First-principles data

At the RPBE//r²SCAN+rVV10 level, the etch step *NH + HBr(g) → Br (on 1 Si) + *NH-H (HBr splitting its H-Br bond; once the site has reacted with 1 HBr) on bare β-Si3N4(0001) (1.50 nm² cell) (remark: not checked against measurements; the surface is metastable, as it has a lower form) shows an adsorption energy before reaction (negative if bound) of -0.22 eV and a reaction energy (from the separated reactants to the product) of -1.27 eV.
At the r²SCAN+rVV10 level, the reaction SiH4(g) → SiH3* + H* (dissociative adsorption; SiH3 goes to the Si rest atom and H to the Si adatom) at an adatom and the nearest rest atom (bare Si and bare Si) on 2×2 adatom structure of clean Si(111) (lateral cell area of 1.54 nm²) (remark: not checked against measurements) shows an adsorption energy before reaction (negative if bound) of -0.25 eV and a reaction energy (from the separated reactants to the product) of -1.91 eV.
At the HSE06-D3(BJ)//r²SCAN+rVV10 level, the etch step (*Ge)3GeH + HBr(g) → (*Ge)2GeHBr + *GeH (HBr breaking the Ge-Ge back bond) on H-covered Ge(111) with one adatom bound to each topmost Ge (1.25 nm² slab model) (remark: not checked against measurements) shows an adsorption energy before reaction (negative if bound) of -0.22 eV and a reaction energy (from the separated reactants to the product) of 0.17 eV.
At the RPBE//r²SCAN+rVV10 level, the etch step F2(g) → F (on a further Ge) + F (on the site's own Ge), with none of the surface's bonds parted (the first reaction of F2 near the Ge-Si dimer bond of (*Ge)2(*SiF)GeF) on 2×1-reconstructed Si₀.₅Ge₀.₅(100) surface, one F per dimer atom (A = 1.22 nm² per surface cell) (remark: not checked against measurements; one random arrangement of the alloy) shows an adsorption energy before reaction (negative if bound) of 0.20 eV.
At the RPBE//r²SCAN+rVV10 level, the etch step (*NH)(*O)2SiF + HCl(g) → (*O)2SiClF···*NH2 (HCl adding across the Si-N back bond; NH in place of one of the site's O neighbours) on hydroxylated α-cristobalite SiO₂(101) with 4.9 single silanols per nm² (A = 1.63 nm² per surface cell) (remark: not checked against measurements) shows an adsorption energy before reaction (negative if bound) of -0.04 eV, a reaction energy (from the separated reactants to the product) of 0.63 eV and a reaction energy (from the separated reactants to the product, at the best site found) of 0.61 eV.
According to r²SCAN+rVV10, the reaction SiMe3(NMe2) → SiMe3* + NMe2* (dissociative adsorption) on bare bixbyite In2O3(111) (lateral cell area of 1.78 nm²) (remark: not checked against measurements) has an adsorption energy before reaction (negative if bound) of -1.43 eV, a reaction energy (from the separated reactants to the product) of -2.15 eV and a reaction energy (from the separated reactants to the product, at the best site found) of -2.34 eV.
At the rev-vdW-DF2//r²SCAN+rVV10 level, the etch step HCl(g) → Cl (on 1 Ti) + H (on 1 O) (HCl splitting its H-Cl bond, starting over Ti and O) on fluorinated anatase TiO2(001), with 4.7 terminal F per nm² (A = 1.28 nm² per surface cell) (remark: not checked against measurements) shows an adsorption energy before reaction (negative if bound) of -0.17 eV and a reaction energy (from the separated reactants to the product) of -0.43 eV.
According to rev-vdW-DF2//r²SCAN+rVV10, the etch step *Ni + *OH + HBr(g) → *Ni-Br + H2O(g) (HBr turning OH into H2O; once the site has reacted with 1 HBr) on clean NiO(100) surface (A = 1.38 nm² per surface cell) (remark: not checked against measurements; no Hubbard U) has an adsorption energy before reaction (negative if bound) of -0.56 eV, a reaction energy (from the separated reactants to the separated products) of -0.76 eV and a reaction energy (from the separated reactants to the adsorbed products, before desorption) of -0.39 eV.